Calculated properties

Bi₃Ti₃RbTe (R-3m, #166) by DFT-r2SCAN → E_f -0.47 eV atom⁻¹
NaCoC₂O₆ (P-3, #147) by DFT-r2SCAN → E_f -1.49 eV atom⁻¹
SnKCl₃ (R3c, #161) by DFT-r2SCAN → E_f -1.60 eV atom⁻¹
InYP₂Se₆ (P2₁, #4) by DFT-r2SCAN → E_f -0.72 eV atom⁻¹
NbSnO₃F (Pna2₁, #33) by r²SCAN+rVV10 → E_f -2.59 eV atom⁻¹
RbGeSiH (P3m1, #156) by DFT-r2SCAN → E_f -0.17 eV atom⁻¹
ThZrSe6 (Pm) by HSE06+D3 → E_f -1.36 eV atom⁻¹
ScPb₂SbO₆ (R3, #146) by DFT-r2SCAN → E_f -2.06 eV atom⁻¹